DFT results

When neutral oxygen in an interstitial position in Ni₆Zn₂Ge in P-62m (27-atom cell) is calculated with r2SCAN+rVV10, the density of states within about 0.4 eV of the Fermi energy is 0.784 states/eV per atom. When a (11-20)-oriented AlBiS₂ surface in R-3m (10.5 Å film) is calculated with r2SCAN+SOC, the E_vac − E_CBM is 4.72 eV. When a neutral Pt vacancy in D019 Co3Pt in P63/mmc (24-atom cell) is calculated with PBEsol+DMFT, the largest screened d-shell local moment in the paramagnetic phase is 1.119 μ_B and the maximum instantaneous local moment of a d shell is 1.740 μ_B. When Sr₂RuCoSi₂ in P-4m2 is calculated with PBEsol+DMFT, the calculated E_gap is 0.00 eV. We ran PET-OMat-S (machine-learned potential) on a neutral vacancy on the magnesium sublattice in Mg₂CoZn₃ in R-3m (24-atom cell, from the pure elements) and found that its defect formation energy is 1.57 eV. When a (010)-oriented Ca₇Pd₂Au₂ surface in Imm2 (15.2 Å film) is calculated with HSE, the work function φ is 3.04 eV. We ran r²SCAN on a (110)-oriented HfNbMn₂ surface in P4/mmm (6.5 Å film) and found that its magnetic moment per atom is 0.90 μB per atom. When MoSSe in Pnnm is calculated with HSE06+D3 (remark: doubtful: two programs disagree under rev-vdW-DF2), the unit cell dimension b is 12.84 angstrom. We ran r²SCAN on a (11-20)-oriented B₄PAsSb₂ surface in R3m (5.2 Å film) and found that its work function φ is 5.33 eV. When a neutral vacancy on the cobalt sublattice (site 2 of 2) in Co₃CuAl₄ in P4/mmm (32-atom cell) is calculated with MS-B86bl, the density of states within about 0.4 eV of the Fermi energy is 0.389 states/eV per atom. When substitutional germanium on the bismuth site in PbBiO₂Cl in P2₁/m (1 in 8) is calculated with r2SCAN+rVV10, the energy of substitution is 0.88 eV. We ran DD-RSH-CAM on substitutional cadmium on the gallium site in BaGaBO₃F₂ in P6₃/m (1 in 6) and found that its calculated largest energy gap near the Fermi level is 6.559 eV, its calculated HOMO-LUMO gap is 0.000 eV, its net spin magnetization integrated over the cell is 1 μ_B and its maximum site-projected spin moment is 0.266 μ_B. We ran HSE12+SOC on MgRhZn in Pm and found that its calculated E_gap is 0.00 eV. When a (110)-oriented AlN surface in P4₂/mnm (9.4 Å film) is calculated with r²SCAN, the E_vac − E_CBM is 3.11 eV. In the lab, AlN (P63mc) shows an electron affinity of 1.9 eV. When HfTiO in P2/m is calculated with r²SCAN, the density of states within about 0.4 eV of the Fermi energy is 0.320 states/eV per atom. When a neutral vacancy on the tin sublattice in Zr₄NiSn in P4/mcc (24-atom cell, from the pure elements) is calculated with GGA-PBEsol, the defect formation energy is 2.17 eV.